Calculated properties

## orthorhombic AlInZr$_{4}$ [Amm2, No. 38]
DFT (PBEsol) results
bulk modulus: 109 GPa

## tetragonal Pd$_{2}$ScTi [P4/mmm, No. 123]
DFT (PBEsol) results
density of states within about 0.4 eV of the Fermi level: 1.153 states/eV per atom

## orthorhombic As$_{2}$GaIn$_{4}$Sb$_{3}$ [Imm2, No. 44]
DFT (PBEsol) results
formation energy: -0.1 eV per atom

## orthorhombic Ba$_{3}$O$_{9}$Ti$_{2}$Zr [Amm2, No. 38], F$_{\mathrm{O}}$ center (next to 1 Ti), substitution level 1/18
N12-SX results
remark: doubtful
net spin moment of the cell: 0.500 μB
largest spin moment on one atom: 0.123 μB

## tetragonal AtNTh [P4/nmm, No. 129], neutral V$_{\mathrm{Th}}$ center, 24 atoms/cell
TASK results
calculated widest gap near the Fermi level: 3.041 eV
calculated gap between filled and empty levels: 0.000 eV

## Mg2LaPd2 [I4/mmm], (100) surface, 4.1 Å film
hybrid DFT (HSE06) results
remark: doubtful
work function: 3.4 eV

## tetragonal As$_{5}$La$_{8}$P [I-4, No. 82], K$_{\mathrm{La}}$ center (9-fold site), substitution level 1/16
HISS results
density of states within about 0.4 eV of the Fermi level: 0.650 states/eV per atom

## trigonal C$_{3}$Hf$_{2}$Nb [P-3m1, No. 164]
SevenNet-l3i5 (machine-learned potential) results
volume: 12 Å³ per atom

## orthorhombic BiCaCu(010) surface [Pnma, No. 62], t$_{film}$ = 4.6 Å
DFT (r2SCAN) results
electron affinity: 2.8 eV

## monoclinic AlGaTa$_{16}$ [C2/m, No. 12]
PET-MAD-S 1.6 (machine-learned potential) results
shear modulus (Hill average): 37.24 GPa
Young's modulus (Hill average): 103.3 GPa
highest zone-centre vibration of the computed cell: 312.3 cm⁻¹
energy of mixing from Ta8Al and Ta8Ga in the I4/mmm structure: 1.665 meV/atom
Poisson's ratio (Hill average): 0.387
longitudinal speed of sound in a polycrystal: 3.604 km/s

## hexagonal Ge$_{3}$Y$_{5}$ [P6$_{3}$/mcm, No. 193], Cd$_{\mathrm{Ge}}$ center, substitution level 1/12
DFT (PBEsol) results
substitution energy: 2.1 eV

## rhombohedral AuPt$_{2}$Sr$_{4}$ [R-3m, No. 166], Ga$_{\mathrm{Pt}}$ center, 12.5% Ga-doped
DFT (r2SCAN) results
density of states within about 0.4 eV of the Fermi level: 0.547 states/eV per atom

## monoclinic Ni$_{3}$Se$_{4}$Te$_{2}$(110) surface [C2/m, No. 12], t$_{film}$ = 10.8 Å
r2SCAN+rVV10 results
density of states within about 0.2 eV of the Fermi level: 0.646 states/eV per atom

## monoclinic In$_{9}$Mg$_{2}$PbZr$_{4}$ [Cm, No. 8], middle pair
DFT (r2SCAN) results
lattice constant a: 12.62 Å
lattice constant b: 8.917 Å
lattice constant c: 12.67 Å
shortest distance between the two Pb atoms: 4.278 Å

## monoclinic Al$_{4}$CoCu$_{5}$ [C2/m, No. 12], neutral Co$_{\mathrm{Cu}}$ center (next to 5 Al, 2 Co and 4 Cu), 30 atoms/cell
WC results
density of states within about 0.4 eV of the Fermi level: 0.543 states/eV per atom
spin polarisation near the Fermi level: -36.89 %
net spin moment of the cell: 4.668 μB
largest spin moment on one atom: 1.231 μB

## spinel nickel orthogermanate, Li$_{\mathrm{Ge}}$ center, substitution level 1/4
DFT (r2SCAN) results
net spin moment of the cell: 13 μB
largest spin moment on one atom: 1.593 μB

## rhombohedral Ag$_{5}$CuSn$_{6}$ [R-3, No. 148]
PET-MAD-S 1.6 (machine-learned potential) results
remark: doubtful: the cell and its end members may not have kept one structure
energy of mixing from SnCu and SnAg in the P63/mmc structure: 2.938 meV/atom

## AlOCl, neutral O vacancy in a sheet, 24-atom cell
HLE17 results
electron affinity: 5.3 eV

## monoclinic Ca$_{2}$O$_{5}$W [C2, No. 5]
DFT (r2SCAN) results
bulk modulus: 87 GPa

## monoclinic Ge$_{5}$Si [C2/m, No. 12]
DFT (r2SCAN) results
calculated smallest direct gap: 0.590 eV

## monoclinic Br$_{6}$CuRu [C2/m, No. 12], free-standing 2D crystal, thickness 1 layer
rVV10 results
magnetic moment: 0.4 μB per atom

## orthorhombic Sn$_{4}$Zn [Ccce, No. 68]
hybrid DFT (HSE06) results
remark: doubtful
density of states within about 0.2 eV of the Fermi level: 0.352 states/eV per atom

## B3 magnesium selenide
hybrid DFT (HSE06) results
lattice constant a: 17.86 Å

## monoclinic Au$_{2}$Pb$_{4}$Sr$_{3}$ [C2/m, No. 12]
hybrid DFT (HSE06) results
calculated band gap: 0.0 eV

## tetragonal GaLa$_{2}$Zn$_{7}$ [P-4m2, No. 115], neutral V$_{\mathrm{Zn}}$ center (site 4 of 5), 30-atom cell, μ$_{i}$ = μ$_{i}$(pure element)
optPBE-vdW results
remark: doubtful: it includes the strain energy of another functional's geometry
formation energy: 1.1 eV

## orthorhombic O$_{4}$Zr$_{3}$ [Fmmm, No. 69]
r2SCAN+rVV10 results
density of states within about 0.4 eV of the Fermi level: 0.231 states/eV per atom

## monoclinic K$_{2}$MoO$_{3}$S [C2/m, No. 12], neutral Mo$_{\mathrm{i}}$ center, 28 atoms/cell
WC results
net spin moment of the cell: 2 μB
largest spin moment on one atom: 1.566 μB

## trigonal Cd$_{3}$Mg$_{3}$STe$_{5}$ [P3m1, No. 156], neutral V$_{\mathrm{S}}$ center, 48-atom cell, μ$_{i}$ = μ$_{i}$(pure element)
rMS-RPBEl results
remark: doubtful: it includes the strain energy of another functional's geometry
formation energy: 2.2 eV

## tetragonal Ba$_{4}$F$_{10}$Sn(100) surface [I4/m, No. 87], t$_{film}$ = 9.6 Å
hybrid DFT (HSE06) results
ionization energy: 4.5 eV

## orthorhombic InRuZr(110) surface [Cmcm, No. 63], t$_{film}$ = 8.1 Å
WC results
remark: doubtful: it includes the strain energy of another functional's geometry
surface energy: 1.8 J/m²

## cubic Al$_{7}$Ni [Fm-3m, No. 225], Zn$_{\mathrm{Al}}$ center (next to 12 Al), substitution level 1/28
r2SCAN+SOC results
substitution energy: 0.3 eV

## monoclinic Cd$_{2}$SSe$_{2}$Zn [Pm, No. 6], neutral V$_{\mathrm{Zn}}$ center (next to 2 S and 2 Se), 48-atom cell, μ$_{i}$ = μ$_{i}$(pure element)
DFT (r2SCAN) results
formation energy: 3.8 eV